We ran r2SCAN+D3(BJ)-ATM on Ca1 O3 Pd1 (space group C2/m, no. 12) and found that its static dielectric constant is 20.5. We ran DFT (PBEsol) on Al1 In3 S2 Se4 (space group P1, no. 1) (remark: doubtful) and found that its static dielectric constant is 12.4. Measurements on unstrained Ca1 O4 W1 (I41/a) find a static permittivity of 10 (ceramic, microwave frequency). We ran DFT (PBEsol) on Ca1 O4 W1 (space group I41/a, no. 88) (-2% uniaxial strain along [001]) and found that its static dielectric constant is 11.7. In experiments on ZrO2 (phase not stated), the static permittivity is 25 (approximate value). When ferroelectric orthorhombic ZrO2 is calculated with DFT (PBEsol), the static dielectric constant is 26.2. When CdSiCl6 (space group R-3) is calculated with SG4, the static dielectric constant is 12.4. When Cs4 Cu1 O2 Rb1 Te1 (space group P4/mmm, no. 123) is calculated with DFT (PBEsol) (remark: doubtful), the static dielectric constant is 11.1. When Au1 Bi1 O6 Sr2 (space group C2/m, no. 12) (-0.8% biaxial strain in the (010) plane) is calculated with r2SCAN meta-GGA, the static dielectric constant is 15.5. In experiments on KNbO3 (perovskite, Amm2), the static permittivity is 700 (298 K). We ran r2SCAN+D3(BJ)-ATM on rhombohedral KNbO3 and found that its static dielectric constant is 36.7. As measured, LiTaO3 (R3c) has a static permittivity of 45 (single crystal). When ferroelectric LiTaO3 (space group R3c) is calculated with DFT (PBEsol), the static dielectric constant is 40.8. We ran DFT (PBEsol) on Cs1 Cu1 S1 (space group P63/mmc, no. 194) (remark: doubtful) and found that its static dielectric constant is 11.5. When Na2TiTeO6 (space group R-3) is calculated with DFT (PBEsol), the static dielectric constant is 44.1. We ran r2SCAN meta-GGA on Bi2 S6 Sb1 Sc1 (space group P1, no. 1) (-1.2% uniaxial strain along [001]) and found that its static dielectric constant is 30.8. We ran DFT (PBEsol) on Ge1 Li2 Mg1 S1 Se3 (space group P1, no. 1) and found that its static dielectric constant is 7.8. When F6 Tl2 Zr1 (space group P-3m1, no. 164) (at 2.5 GPa) is calculated with SOGGA, the static dielectric constant is 20.8. We ran r2SCAN meta-GGA on K2 S4 Sn1 Sr1 (space group I-42m, no. 121) (-4.5% biaxial strain in the (001) plane) and found that its static dielectric constant is 9.0. When Ga4 S5 Se3 (space group P1, no. 1) (+2.4% biaxial strain in the (001) plane, other dimensions held) is calculated with r2SCAN meta-GGA, the static dielectric constant is 9.1. When Mg1 Sc2 Se4 (space group I-42m, no. 121) (on the lattice of MgAl2Se4) is calculated with r2SCAN meta-GGA, the static dielectric constant is 8.2. We ran GAM on 2H-AgAlO2 (+1.5% biaxial strain in the (11-20) plane, other dimensions held) and found that its static dielectric constant is 11.5. We ran DFT (PBEsol) on B1 Ba1 Se3 (space group P1, no. 1) and found that its static dielectric constant is 10.9. We ran DFT (PBEsol) on Ag1 Li1 Se1 (space group Cmme, no. 67) and found that its static dielectric constant is 8.9. We ran DFT (PBEsol) on K1 Na2 O4 Sb1 (space group I-42m, no. 121) and found that its static dielectric constant is 7.7. We ran PBEsol+U+D3(BJ)-ATM on Zn6ZrO8 (space group Fm-3m) and found that its static dielectric constant is 24.2. We ran r2SCAN meta-GGA on Ga1 H5 Rb2 (space group I4mm, no. 107) (on the lattice of Rb2AuH5) and found that its static dielectric constant is 7.0. When Cd2 O8 Zr3 (space group C2/m, no. 12) (-2.4% uniaxial strain along [001], other dimensions held) is calculated with DFT (PBEsol), the static dielectric constant is 17.7.